Calculations on C$_{22}$H$_{24}$CuN$_4$O$_4$ (P$\bar{1}$, No. 2) with r2SCAN+rVV10 yield an average QTAIM atomic volume of N of 13.3 Å^3, an average QTAIM atomic volume of H of 6.4 Å^3, an average QTAIM atomic volume of Cu of 12.0 Å^3, an average QTAIM atomic volume of C of 9.0 Å^3 and an average QTAIM atomic volume of O of 16.7 Å^3.

Calculations on Ra2CePdO6 (Fm-3m) with DFT-r2SCAN yield an average QTAIM atomic volume of Ra of 25.0 Å^3, an average QTAIM atomic volume of Ce of 14.8 Å^3, an average QTAIM atomic volume of Pd of 10.9 Å^3 and an average QTAIM atomic volume of O of 12.9 Å^3.

Calculations on KPdSn (C2/m, No. 12) with DFT-r2SCAN yield an average QTAIM atomic volume of K of 25.6 Å^3, an average QTAIM atomic volume of Pd of 24.8 Å^3 and an average QTAIM atomic volume of Sn of 38.5 Å^3.

Calculations on ordered CaNi$_2$Sb$_{1.5}$As$_{0.5}$ (P$\bar{4}$m2, No. 115) with DFT-r2SCAN yield an average QTAIM atomic volume of Ca of 13.9 Å^3, an average QTAIM atomic volume of Ni of 15.6 Å^3, an average QTAIM atomic volume of Sb of 25.7 Å^3 and an average QTAIM atomic volume of As of 21.4 Å^3.

Calculations on CoMn$_2$O$_6$ (Cmce, No. 64) with r2SCAN+U+rVV10 yield an average QTAIM atomic volume of Co of 6.8 Å^3, an average QTAIM atomic volume of Mn of 6.8 Å^3 and an average QTAIM atomic volume of O of 12.3 Å^3.

Calculations on Al$_4$Ba$_3$Ga$_2$ (P$\bar{6}$m2, No. 187) with DFT-r2SCAN yield an average QTAIM atomic volume of Ba of 30.5 Å^3, an average QTAIM atomic volume of Ga of 33.4 Å^3 and an average QTAIM atomic volume of Al of 29.1 Å^3.

With DFT-r2SCAN, we obtain for Co$_2$NTi$_6$ (P2$_1$/c, No. 14) an average QTAIM atomic volume of Ti of 12.0 Å^3, an average QTAIM atomic volume of Co of 22.0 Å^3 and an average QTAIM atomic volume of N of 11.2 Å^3.

With r2SCAN+rVV10, we obtain for Cl$_8$Rb$_3$Tl$_4$ (C2/m, No. 12) an average QTAIM atomic volume of Rb of 27.8 Å^3, an average QTAIM atomic volume of Tl of 30.9 Å^3 and an average QTAIM atomic volume of Cl of 34.7 Å^3.

With DFT-r2SCAN, we obtain for Ga$_3$PdSr$_2$Zn$_4$ (P$\bar{4}$m2, No. 115) an average QTAIM atomic volume of Sr of 19.0 Å^3, an average QTAIM atomic volume of Pd of 22.9 Å^3, an average QTAIM atomic volume of Zn of 18.4 Å^3 and an average QTAIM atomic volume of Ga of 21.9 Å^3.

With r2SCAN+U, we obtain for NaV2O4 (Pmmn) an average QTAIM atomic volume of Na of 9.1 Å^3, an average QTAIM atomic volume of V of 7.3 Å^3 and an average QTAIM atomic volume of O of 14.7 Å^3.

With DFT-r2SCAN, we obtain for GeIrTi (Pnma, No. 62) an average QTAIM atomic volume of Ti of 10.2 Å^3, an average QTAIM atomic volume of Ir of 20.7 Å^3 and an average QTAIM atomic volume of Ge of 14.8 Å^3.

Calculations on Ge$_3$LaMn (Cmmm, No. 65) with DFT-r2SCAN yield an average QTAIM atomic volume of La of 22.7 Å^3, an average QTAIM atomic volume of Mn of 13.9 Å^3 and an average QTAIM atomic volume of Ge of 23.0 Å^3.

Calculations on Au$_4$CaIn (Cmcm, No. 63) with DFT-r2SCAN yield an average QTAIM atomic volume of Ca of 13.1 Å^3, an average QTAIM atomic volume of Au of 23.1 Å^3 and an average QTAIM atomic volume of In of 19.8 Å^3.

With DFT-r2SCAN, we obtain for Mo$_3$TiV$_6$ (P2$_1$/m, No. 11) an average QTAIM atomic volume of Ti of 11.7 Å^3, an average QTAIM atomic volume of V of 12.6 Å^3 and an average QTAIM atomic volume of Mo of 18.6 Å^3.

Calculations on AsGeK (P6$_3$mc, No. 186) with r2SCAN+rVV10 yield an average QTAIM atomic volume of K of 22.0 Å^3, an average QTAIM atomic volume of Ge of 27.5 Å^3 and an average QTAIM atomic volume of As of 30.8 Å^3.

With DFT-r2SCAN, we obtain for Y7AuS5 (Cmcm) an average QTAIM atomic volume of Y of 17.0 Å^3, an average QTAIM atomic volume of Au of 41.3 Å^3 and an average QTAIM atomic volume of S of 27.0 Å^3.

Calculations on Ca$_2$Ge$_4$YZn$_4$ (Immm, No. 71) with DFT-r2SCAN yield an average QTAIM atomic volume of Ca of 14.2 Å^3, an average QTAIM atomic volume of Y of 17.1 Å^3, an average QTAIM atomic volume of Zn of 18.1 Å^3 and an average QTAIM atomic volume of Ge of 25.2 Å^3.

With r2SCAN+U, we obtain for Ba3CoO5 (I4/mcm) an average QTAIM atomic volume of Ba of 23.2 Å^3, an average QTAIM atomic volume of Co of 8.8 Å^3 and an average QTAIM atomic volume of O of 15.3 Å^3.

With DFT-r2SCAN, we obtain for AlBeHO$_5$Si (P2$_1$/c, No. 14) an average QTAIM atomic volume of Be of 1.4 Å^3, an average QTAIM atomic volume of Al of 3.2 Å^3, an average QTAIM atomic volume of H of 2.3 Å^3, an average QTAIM atomic volume of Si of 2.7 Å^3 and an average QTAIM atomic volume of O of 13.7 Å^3.

With r2SCAN+rVV10, we obtain for As$_3$La$_8$NS$_3$ (R$\bar{3}$m, No. 166) an average QTAIM atomic volume of La of 25.5 Å^3, an average QTAIM atomic volume of As of 35.0 Å^3, an average QTAIM atomic volume of N of 18.2 Å^3 and an average QTAIM atomic volume of S of 29.6 Å^3.

With DFT-r2SCAN, we obtain for EuF$_6$Th (Cmme, No. 67) an average QTAIM atomic volume of Eu of 19.4 Å^3, an average QTAIM atomic volume of Th of 16.7 Å^3 and an average QTAIM atomic volume of F of 15.5 Å^3.

With DFT-r2SCAN, we obtain for SbSc$_6$Te$_2$ (Pnma, No. 62) an average QTAIM atomic volume of Sc of 16.5 Å^3, an average QTAIM atomic volume of Sb of 38.6 Å^3 and an average QTAIM atomic volume of Te of 37.4 Å^3.

With DFT-r2SCAN, we obtain for Ru$_3$Y$_3$Zn$_8$ (Immm, No. 71) an average QTAIM atomic volume of Y of 15.6 Å^3, an average QTAIM atomic volume of Ru of 18.8 Å^3 and an average QTAIM atomic volume of Zn of 17.2 Å^3.

With r2SCAN+rVV10, we obtain for C$_{10}$H$_8$N$_2$O$_4$ (C2/c, No. 15) an average QTAIM atomic volume of C of 8.6 Å^3, an average QTAIM atomic volume of H of 5.9 Å^3, an average QTAIM atomic volume of O of 16.3 Å^3 and an average QTAIM atomic volume of N of 9.0 Å^3.